Simulation summary

At the DFT-PBEsol level, the band of the S-H stretch of SH bonded to Hf (one mode per cell) at the reacting site after the step O-HfBr3* + H2S → O-HfBr2(SH)* + HBr (earlier: HfBr4 binds at O-H and loses Br as HBr) on (101)-oriented alpha-cristobalite SiO2 with 4.9 Q3 Si-OH surface sites per nm² (1.6 nm² supercell) (remark: not checked against measurements; the product may have lower forms; rough, from few k-points) shows an infrared intensity (per cell, summed over both in-plane directions) of 1.0 km/mol.

According to hybrid DFT (HSE06), a Sc–F defect pair (Sc_Ga–F_i) in α-GaN (overall spin moment 1 μB when the defect charge is 0, 0 μB when it is -1) (remark: one charge is never the lowest (negative U); such barriers missed their lab check, and real ones can be far lower) has a classical capture barrier from the configuration-coordinate curves (electron capture at charge 0) of 0.16 eV.

At the ωB97M-V//ωB97X-D3(BJ) level, gaseous Sc(vinyl)3 (name: trivinylscandium) (remark: not checked against measurements) shows a vertical ionization energy of 9.07 eV, an adiabatic ionization energy (the cation is rearranged) of 5.38 eV, an adiabatic electron affinity (the anion is rearranged) of 0.22 eV and an anion vertical detachment energy (the anion is rearranged) of 0.81 eV.

According to hybrid DFT (HSE06), Na replacing In (Na_In) in ordered In0.25Al0.75As (P-43m) (ordered phase of the alloy) (remark: not converged with the cell's size) has a zero phonon line (electron capture at charge -1) of 1.31 eV, a relaxation energy (electron capture at charge -1) of 0.36 eV, a mean phonon energy (electron capture at charge -1) of 30 meV, a lower bound on the Huang Rhys factor (electron capture at charge -1) of 12.0, a classical barrier to nonradiative capture (electron capture at charge -1) of 0.63 eV and an emission peak if radiative (electron capture at charge -1) of 0.95 eV.

At the PBEsol ΔSCF on r2SCAN+rVV10 geometries level, a C atom (in C6H14N; bonded to 3 H and C; one of 4 alike) of the adsorbed product of the step Ge-H* + SiH3(NiPr2) → Ge-NiPr2* + SiH4 on (2×1)-reconstructed Ge(100) surface with each dimer atom capped by one H (coverage = 0.78/nm2) (remark: the product may have lower forms) shows a core-level C 1s binding energy (from the vacuum level of the adsorbate-free surface, calibrated to one measured line) of 289.05 eV.

According to TASK on r2SCAN geometries, cubic SrTiO3 (Pm-3m) with Ce on 6.25% of the Sr sites (1.0×10²¹ cm⁻³) (periodic array of neutral dopants, at the undoped r2SCAN lattice, no spin-orbit coupling) (remark: not checked against measurements; forms that distort the whole host were lower) has a band velocity relative to the undoped band's (corrected for the array's band folding, at the Fermi surface) of 0.98, a spectral weight kept by the unfolded band (at the Fermi surface) of 98 %, a share of the band on Ce (at the Fermi surface) of 1.1 % and a share of the band on the replaced atom before doping (at the Fermi surface) of 0.1 %.

According to r2SCAN + harmonic transition-state theory, near-interfacial oxygen vacancy in the HfO2/GaAs(110) system (0.0 Å into the GaAs from interface 1, the upper (110) face of GaAs against HfO2, total charge +1, reaction: H in the O vacancy → the vacancy + H on a nearby anion) (remark: one path at one site in one model; only H's modes are counted; no tunnelling; not checked against measurements) has a kinetic isotope effect on the forward rate, hydrogen over deuterium (at 125 °C) of 1.7, a kinetic isotope effect on the forward rate, hydrogen over deuterium (at 400 °C) of 1.5, a kinetic isotope effect on the reverse rate, hydrogen over deuterium (at 125 °C) of 5.0 and a kinetic isotope effect on the reverse rate, hydrogen over deuterium (at 400 °C) of 2.6.

At the DFT (r2SCAN) level, an In atom (bonded to 6 O; to 5 O without the defect; 3.16 Å from the defect) at interstitial H (charge -1; as a hydroxyl; nearest metals Ga at 2.7 Å, Zn at 2.7 Å, In at 2.8 Å, In at 3.0 Å and In at 3.2 Å) in a-InGaZnO (In:Ga:Zn = 10:1:1) (remark: such values missed their lab check, which had only other elements; a learned potential made the glass; it may ionize in a larger cell; metals trap two of the electrons, and in HSE06 such forms are almost never as stable as charge +1; includes a lasting rearrangement of the glass) shows a quadrupole coupling C_Q of ¹¹⁵In of 222 MHz and a field-gradient asymmetry η of 0.59.

According to LAK with a full core hole on r2SCAN geometries, an O atom (neighbours In at 2.12 Å (which has 6 O), In at 2.19 Å (5 O), In at 2.27 Å (6 O)) in non-crystalline In-Zn oxide of metal composition In:Zn = 5:1 (defect-free quenched configuration #4, spectral broadening 1 eV, measured ZnO peak used as the energy calibration standard) (remark: such values missed their lab check; a learned potential made the glass) has an onset of the O K-edge absorption (where the cross-section reaches 0.25 Mb) of 530.73 eV, a centroid of the O K-edge absorption (over 528 to 548 eV) of 537.82 eV, a peak energy of the O K-edge absorption (1st of 3 peaks) of 532.5 eV, a peak energy of the O K-edge absorption (2nd of 3 peaks) of 537.9 eV and a peak energy of the O K-edge absorption (3rd of 3 peaks) of 542.6 eV.

According to DFT (r2SCAN), F-43m AlAs containing 6.8×10²⁰ cm⁻³ of Si_As defects (3.12% of As sites) (without spin-orbit coupling, periodic arrangement of neutral dopant atoms, undoped bulk r2SCAN cell dimensions) (remark: not checked against measurements) has a shift on doping of the lowest level into which the conduction band edge splits of 0.023 eV, a spectral weight of the lowest level into which the conduction band edge splits of 67 %, a shift on doping of the second-lowest level into which the conduction band edge splits of 0.066 eV and a spectral weight of the second-lowest level into which the conduction band edge splits of 33 %.

According to PBEsol on r2SCAN geometries, an additional silicon atom in the amorphous Ni50Ta50 matrix (largest interstitial voids as initial sites, relaxed, arithmetic mean over sites) (remark: not checked against measurements; a learned potential made the glass) has a solution energy (against bulk Si) of -0.83 eV.

According to HISS, a Si–vacancy defect pair (Si_As–V_As) in zinc-blende AsGa (F-43m) (overall spin moment 0 μB when the defect charge is 0, 1 μB when it is -1) (remark: one charge is never the lowest (negative U); such barriers missed their lab check, and real ones can be far lower) has a classical capture barrier from the configuration-coordinate curves (electron capture at charge 0) of 0.01 eV, a Marcus capture barrier (electron capture at charge 0) of 0.01 eV and a Marcus capture barrier (hole capture at charge -1) of 0.44 eV.

According to r2SCAN+rVV10, a shorted capacitor of polar (Pca21) HfO2 (001) between Ti-ended TiN(111) electrodes (8 cation planes thick, rock-salt TiN strained to fit the film, abrupt single-domain model, polarization counted from cubic fluorite, polarized from bottom to top, with one O moved from the film's outermost layer into the electrode at the top interface, one per 79 Å², neutral cell) (remark: this method missed its lab check; an electrode reconstructed; the defect may be spread over several sites) has an energy to move that O into the electrode of 0.11 eV.

According to r2SCAN-D4//ωB97X-D3(BJ), an intermediate in the insertion reaction AlCl3 + GeH2 → Al(GeH2Cl)Cl2 in the gas phase (S = 0, new bonds formed and old bonds not yet broken) (remark: not checked against measurements) has an enthalpy at 298 K relative to the separated reactants of -135.5 kJ/mol.

According to r2SCAN+rVV10//rev-vdW-DF2, CH3CH(CH3)N adsorbed on the (10-11) facet of Ni2Al3 with Al as the terminating layer (remark: the same calculation in rev-vdW-DF2 missed its lab check) has a formation energy (against CH4(g), NH3(g) and H2(g)) of 0.84 eV.

At the rev-vdW-DF2 level, CHOH(ads) → CH(ads) + OH(ads) on Ir(100) (remark: this method missed its lab check) shows an activation barrier from the adsorbed reactant of 0.45 eV.

According to r2SCAN with semicore states, an O atom (bonded to 1 Ga and 2 Zn at 1.81 to 1.94 Å) in non-crystalline Ga-Zn oxide of metal composition Ga:Zn = 2:1 (quenched structure 4, no defects) (remark: such values missed their lab check; a learned potential made the glass) has a quadrupole coupling C_Q of ¹⁷O of 5.21 MHz.

At the r2SCAN+rVV10 level, the reaction Y* + F* + Ga(NMe2)3(g) → Y(NMe2)* + GaF(NMe2)2(g) at a top Y atom (originally bonded to 3 O and 3 F) on fluorinated bixbyite Y2O3(111), with 3.1 F per nm² (1.94 nm² cell) (remark: not checked against measurements) shows a reaction energy of the ligand's uptake of 1.29 eV.

At the PBEsol + non-self-consistent spin-orbit coupling on rescaled r2SCAN geometries level, a free-standing 0.98 nm thick (0001) film of NTa2 (P-3m1) (slab of 6 atomic planes cleaved to leave Ta 1.26 Å above the underlying N plane on each face, conduction along [1-100] at 300 K) (remark: not checked against measurements) shows a ballistic conductance per width (Fermi level shifted by -0.2 eV) of 10.8 G₀/nm, a ballistic conductance per width (Fermi level shifted by -0.1 eV) of 9.22 G₀/nm, a ballistic conductance per width (Fermi level shifted by +0.1 eV) of 7.93 G₀/nm and a ballistic conductance per width (Fermi level shifted by +0.2 eV) of 8.00 G₀/nm.

At the DFT (r2SCAN) level, Pr-doped polar orthorhombic Hf0.5Zr0.5O2 (Pca2₁) with Pr on 12.5% of cation sites and charge-compensating vacancies on 3.12% of O sites (fully relaxed Hf14Zr14Pr4O62 supercell, one special quasi-random structure) shows a mean static permittivity (at fixed strain) of 25.3, a static permittivity along the long axis a (at fixed strain) of 21.7, a static permittivity along b (at fixed strain) of 26.0 and a static permittivity along the polar axis c (at fixed strain) of 28.2.

At the hybrid DFT (HSE06) level, Tc replacing Al (Tc_Al) in wurtzite AlN (P63mc) (charge +1, spin 1/2, about Cs symmetry, nucleus: N with 1 Tc at 1.90 Å and 3 Al at 1.92 to 1.95 Å, 1.9 Å from the atom with the most spin) shows a principal ¹⁴N hyperfine value (smallest in size) of -4.59 MHz, a principal ¹⁴N hyperfine value (middle in size) of -5.64 MHz, a principal ¹⁴N hyperfine value (largest in size) of 6.95 MHz and a core-polarization part of the isotropic ¹⁴N hyperfine coupling of -3.00 MHz.

At the r2SCAN molecular dynamics level, the recoil ejection of Zn from the surface of bare amorphous InGaZnO4 (outward normal impulse on the zinc atom, bound to the surface via 3 oxygen neighbors and recessed 1.55 Å from the highest atom, recoil energy 11.84 eV, one trajectory in a 1.16 nm² cell at 0 K) (remark: a learned potential made the glass) shows a force pulling the Zn back (at 8.98 fs) of 2.27 eV/Å, a force pulling the Zn back (at 18.62 fs) of 3.34 eV/Å, a force pulling the Zn back (at 27.28 fs) of 3.96 eV/Å, a force pulling the Zn back (at 38.97 fs) of 3.67 eV/Å, a force pulling the Zn back (at 52.67 fs) of 2.66 eV/Å and a force pulling the Zn back (at 68.83 fs) of 2.21 eV/Å.

According to harmonic transition-state theory on optB88-vdW//rev-vdW-DF2, N2O* → N2* + O* on acac-precovered Mo(110) (2.3 acac/nm²) (1.75 nm² cell, acac: acetylacetonate) (remark: the same calculation in rev-vdW-DF2 missed its lab check on clean surfaces' barriers; the layer rearranges into a higher form than its reference, and a lower one may exist; an adsorbed state may be short-lived; it may split as it lands; the layer has a lower arrangement that the search missed) has a log10 of the forward rate constant in s⁻¹ (200 °C) of 13.0, a log10 of the forward rate constant in s⁻¹ (300 °C) of 13.1 and a log10 of the forward rate constant in s⁻¹ (400 °C) of 13.1.

According to DFT (r2SCAN), an In atom (bonded to 5 O; 3.61 Å from the defect) at an O vacancy (charge 0; the missing O was bonded to 2 In and 1 Ga; nearest metals In at 1.6 Å, Ga at 1.7 Å, In at 2.4 Å, Zn at 3.3 Å and In at 3.6 Å) in a-InGaZnO (In:Ga:Zn = 5:1:6) (remark: not checked against measurements; a learned potential made the glass; it may ionize in a larger cell; with the core hole its sign may differ) has an initial-state In 1s binding-energy shift (relative to its element's mean in the defect-free film) of 0.28 eV and an initial-state In 1s binding-energy shift (relative to the same atom without the defect) of 0.20 eV.